Calculated properties

At the r²SCAN level, V_O defect in amorphous Ga-Zn oxide, Ga/Zn = 2/1 (168-atom supercell, sample 2) (remark: a learned potential made the glass; not checked against measurements; the RPA puts such levels lower in energy) shows a transition level below conduction band (+2/0, between each charge's most stable site) of 0.04 eV. According to r²SCAN, the N_O defect in amorphous InGaZnO4 (on O site, pre-defect bond distances to Ga/Zn/In = 1.89/2.02/2.18 Å) (remark: a learned potential made the glass; not checked against measurements, and a related check on crystals missed; the RPA puts such levels lower in energy; one site in one model) has a transition level below conduction band (+1/-1) of 0.92 eV.